Simulation summary

At the r2SCAN level, La2 Rh1 Sn4 [Amm2] shows a Fermi-level density of states of 0.53 per eV per atom.

At the r2SCAN+rVV10 level, Ba3 In1 O1 [Pm3̄m] shows a net spin moment of 0.15 Bohr magnetons per atom.